First-principles data

barium-doped tetragonal Hf0.5Zr0.5O2 (space group P42/nmc) with Ba on 3.12% of its cation sites and compensating vacancies on 1.56% of its O sites, clamped to the polar phase's (001) plane at -1% biaxial strain, in its own lowest orientation, one quasi-random Zr16Hf15BaO63 cell; r2SCAN+rVV10 (remark: the tetragonal cell is distorted, and is tetragonal only on average); mean Born dynamical charge of Ba 2.81 e; mean Born dynamical charge of Hf 5.26 e; mean Born dynamical charge of Zr 5.39 e; mean Born dynamical charge of O -2.66 e